Computed values

Crystal, Space group, System, Functional, Remark, Average electron effective mass [m₀]
carbon monoxide, "Pnma, No. 62", -, LDA, -, 1.73
Ga2BPAs2, Imm2, +1% biaxial strain in the (001) plane, TASK, -, 0.29
C28H12F4N4O2S2, "P-1, No. 2", at 3 GPa, r2SCAN+D3(BJ), doubtful: the cell isn't fully relaxed, 1.32
GdInS2, R-3m, -, HSE06, -, 0.96
BaLi2O2, "I4_1/amd, No. 141", -, PBEsol, -, 0.42
Li2O, Pnma, -1.5% biaxial strain in the (100) plane, HSE06, -, 0.80
HgTl2PbBr4, "C2/m, No. 12", -0.5% biaxial strain in the (100) plane, WC, -, 0.31
ZnAl2Se4, R-3m, -, MS1, -, 0.38
Al4Se4BrClI2, "P1, No. 1", -, rev-vdW-DF2, doubtful: it relaxed to a cell whose proportions differ from the given one's by over 8%, 0.40
Ca3Bi3As2PS3, Cm, -, PBEsol, -, 0.41
SnGeSe2, "Pmn2_1, No. 31", -0.5% uniaxial strain along [100], rev-vdW-DF2, doubtful, 0.24
HfV2WO10, "P4, No. 75", at 10 GPa, LDA, doubtful, 1.35
CAl4F6O, "R3m, No. 160", -, rVV10, doubtful, 2.59
Mg3WN4, C2/m, -, r2SCAN, -, 1.26
Mg2Al2Se5, "P-3m1, No. 164", -, PBEsol+D3(BJ), -, 0.18
SrSbO3, "C2/m, No. 12", -, mTASK, -, 0.31
BaPbCl4, P4/mmm, -, SCAN, -, 0.46
paraelectric thiourea (CH4N2S), -, -1.2% uniaxial strain along [001], rVV10, -, 1.55
B4N3P, Amm2, -, GFN1-xTB (tight binding), -, 1.46
Cd3GeS3Te, "Amm2, No. 38", -, LDA, -, 0.36
Ga3AlP2SbAs, "P1, No. 1", -, r2SCAN, -, 0.14
2H-YCuO2, -, "-4.5% biaxial strain in the (0001) plane, other dimensions held", PBEsol, -, 0.75
C6H14S5, "C2, No. 5", at 3 GPa, MS-B86bl, -, 1.17
Sc2VAsO8, "I-4, No. 82", +1% uniaxial strain along [001], TASK, doubtful: the differences between the cells may be largely numerical noise or rounding, 3.37
Ga2Al4P5As, "Cm, No. 8", +3% biaxial strain in the (001) plane, mBJ, -, 0.46
C6H8Cl2N2Ni, "P2/c, No. 13", -, r2SCAN+rVV10, -, 2.20
potassium pentaselenide, "C2/m, No. 12", at 4 GPa, r2SCAN, -, 0.27
K3TaSeTe3, "R3m, No. 160", "+1% uniaxial strain along [0001], other dimensions held", HSE06, -, 0.97
C2H10N2Se5, "P2_12_12, No. 18", -, r2SCAN+D3(BJ), -, 1.46
C2I4O2Pt2, C2/c, -, optB88-vdW, doubtful, 1.93
WMoO6, -, "two-dimensional crystal, +1.6% biaxial strain in its plane", PBEsol, -, 0.60
PtGeO, Pca21, -, PBEsol, -, 0.28